Calculations on ZrTaSi<sub>4</sub> [Pmma] with PBE yield an average DOS within approximately ±0.4 eV of the Fermi level of 0.389 states/eV per atom.
Calculations on Al<sub>8</sub>O<sub>8</sub>TeSe<sub>3</sub> [C2/m] (at 5 GPa) with PBEsol (remark: doubtful) yield an average DOS within approximately ±0.4 eV of the Fermi level of 0.043 states/eV per atom.